compound & system & method & nearest-neighbour Ta–Ru spacing (minimum) [Å] & Bader charge of the Ta solute [e] & segregation-induced normal expansion of the grain boundary, relative to the undecorated boundary [Å] \\
\hline
Ta at the Σ7 (21-30)[0001] symmetric tilt grain boundary in hcp Ru & substituting for Ru, 1.64 solute atoms per nm² & r2SCAN meta-GGA & 2.68 & 1.40 & 0.03 \\